r2SCAN+rVV10 run on rhombohedral K2AgTeI (space group R-3m) finished: density = 4.10 g/cm^3, energy relative to the most stable decomposition products = 17 meV per atom, cohesive energy per atom = 2.90 eV per atom
r2SCAN+U run on monoclinic Sr2CoO4 (space group P2_1) finished: density = 4.29 g/cm^3, energy relative to the most stable decomposition products = 80 meV per atom
r2SCAN+rVV10 run on monoclinic Rb2Sc2SnSe5 (space group P2_1/m) finished: density = 4.26 g/cm^3, energy relative to the most stable decomposition products = 38 meV per atom, cohesive energy per atom = 4.26 eV per atom
r2SCAN run on MgCo2Ge (space group Fm-3m) finished: density = 7.32 g/cm^3, cohesive energy per atom = 3.79 eV per atom, DOS(EF) = 0.211 per eV per atom
r2SCAN run on cubic TaW2Ga (space group Fm-3m) finished: density = 16.05 g/cm^3, energy relative to the most stable decomposition products = 421 meV per atom, cohesive energy per atom = 6.42 eV per atom, DOS(EF) = 0.98 per eV per atom
r2SCAN run on monoclinic MnAlO(PO4) (space group C2/m) finished: density = 3.34 g/cm^3, cohesive energy per atom = 5.67 eV per atom
r2SCAN run on tetragonal Ta3Re2C3 (space group I4/mmm) finished: density = 16.35 g/cm^3, energy relative to the most stable decomposition products = -53 meV per atom, cohesive energy per atom = 8.29 eV per atom, DOS(EF) = 0.23 per eV per atom
PBE run on Ru2TiSb (space group I4/mmm) finished: density = 9.82 g/cm^3, energy relative to the most stable decomposition products = 83 meV per atom, cohesive energy per atom = 5.75 eV per atom, DOS(EF) = 0.69 per eV per atom